Calculated properties

| crystal | space group | system | functional | remark | energy relative to the R3m ordering with 29% unlike pairs [meV per atom] |
|---|---|---|---|---|---|
| Ga3Al4As7 | No. 160 | R3m ordering, 43% unlike pairs | PBE+D3(BJ) | doubtful: it includes the strain energy of another functional's geometry | 0.530 |